{"formula": "clean Mo(110)", "case": "Mo(CO)6 adsorbed on a full inhibitor layer of butanal (bound by butanal → C4H7O* + ½ H2; 5.9 per nm²), supercell area of 1.54 nm²", "xc": "r2SCAN+rVV10", "shortest distance from the molecule's O to an inhibitor's H [Å]": 2.68, "precursor Mo height above the top non-hydrogen atom of the undisturbed layer [Å]": 2.4, "Q_Bader(adsorbate) [e]": -0.02}